Computed values

We ran PBEsol on Pt2MoO7 (space group P21/c, monoclinic) and found that its incompressibility is 167 GPa.